Computed values

Ca6HfSe2S6 [Fm-3m, No. 225]
functional: PET-OMat-S (machine-learned potential)
V/N: 25.3 Å3/atom